Calculated properties

GGA-PBEsol run on Y at the Σ3 (111)[1-10] symmetric tilt grain boundary in fcc Cu, one solute atom per 0.66 nm² (remark: the same calculation in r2SCAN missed its lab check) finished: segregation energy at the most stable site, relative to a substitutional site in bulk Cu (negative = favorable segregation) = 0.09 eV